Ba3Rh4Zn4 in I-43m was studied in DFT-r2SCAN, where its G equals 32 GPa and its tensile modulus equals 83 GPa.
Nb22Se5S6 in C2/m was studied in DFT-r2SCAN, where its G equals 55 GPa and its tensile modulus equals 139 GPa.
Within DFT-r2SCAN, Be2BPN4 in I-42m is found to have an enthalpy of formation of -1.15 eV atom⁻¹.
Ni5AlSi in P4/mmm was studied in DFT-r2SCAN, where its G equals 82 GPa and its tensile modulus equals 216 GPa.
Within DFT-r2SCAN, ScHfSi in P4/nmm is found to have a G of 54 GPa and a tensile modulus of 138 GPa.
In4PbBi3(114) surface in I4/mcm was studied in r²SCAN+rVV10, where its surface energy equals 0.48 J/m2.
Within DFT-r2SCAN, Ta5CuAu3 in I4mm is found to have a crystallographic density Dx of 16.91 g/cm³, an energy relative to the most stable decomposition products of 54 meV/atom, a cohesive energy of 6.08 eV atom⁻¹ and an electronic DOS g(EF) of 0.72 per eV per atom.
CdNi2O4 in I41/amd was studied in DFT-HSE06, where its theoretical E_gap equals 2.01 eV.
Within r²SCAN+rVV10, Mg2SnSe4 in Cmmm is found to have a volume per atom of 23.3 Å³/atom.
The (211) surface of Mn7O8 in Fm-3m was studied in DFT-r2SCAN, where its surface energy equals 1.27 J/m2.
Y5Ge3 in P6_3/mcm was studied in DFT-r2SCAN, where its G equals 56 GPa and its tensile modulus equals 133 GPa.
Within DFT-HSE06, Ba4IrO7 in P-1 is found to have a theoretical E_gap of 2.18 eV.
KSc6Te6Se3 in P-31m was studied in r²SCAN+rVV10, where its G equals 16 GPa and its tensile modulus equals 40 GPa.
RbSr3Cu11CoO16(110) surface in C2/m was studied in DFT-r2SCAN (remark: may be polar), where its surface energy equals 0.71 J/m2.
Within r²SCAN+rVV10, KMoO3(211) surface in Pm-3m is found to have a surface energy of 1.18 J/m2.
MgTi8O6 in P2/m was studied in DFT-r2SCAN, where its bulk modulus B equals 165 GPa.
Within DFT-r2SCAN, Np4CN3 in P4/mmm is found to have a volume per atom of 15.4 Å³/atom.
Within DFT-PBEsol, LiHfAl2 in Fm-3m is found to have a net magnetic moment μ of 0.00 μB per atom.
Within DFT-r2SCAN, Si3O3N2 in Cmc2_1 is found to have a high-frequency dielectric constant ε∞ (r2SCAN) of 2.90.
Hf3GeSi5 in Cmcm was studied in DFT-r2SCAN, where its enthalpy of formation equals -0.55 eV atom⁻¹.
LuZnBe(PO4)F4 in Pmma was studied in r²SCAN+U, scaled to measurement, where its Mn²⁺ emission energy (r2SCAN+U) equals 2.42 eV.
Ir2BeAl in P4/mmm (spin-restricted) was studied in DFT-r2SCAN, where its volume per atom equals 12.1 Å³/atom.
Sc5Ta3B4C6 in P3m1 was studied in DFT-r2SCAN (remark: the magnetic order is undecided), where its maximum atomic magnetic moment μ_max equals 0.22 μ_B, its magnetisation μ0M equals 0.02 T, its Fermi-level spin polarization magnitude equals 26 % and its min(E_non-FM) − EFM equals 0.0 meV per magnetic atom.
Within DFT-r2SCAN, Ti3NbN4 in I4/mmm is found to have a net magnetic moment μ of 0.00 μB per atom.